Calculated properties

Task: estimate the GGA-PBE result for monoclinic ordered CdS0.75Te0.25 (space group Cm) (external pressure of 4 GPa).
Answer: length of lattice vector a 15.54 Å, b-axis length 4.228 Å, c-axis lattice parameter 7.253 Å, mass density 5.289 g/cm3, mean NN distance 2.548 Å and average Cd-site bond length (4 nearest neighbors) 2.587 Å

Task: estimate the GGA-PBE result for orthorhombic Y2CoZn4Pb4 (space group Pmm2) (ε_biax = -1% in the (010) plane).
Answer: maximum first-shell bond length around lead 3.489 Å and ε⊥ (normal to the (010) plane) 0.897 %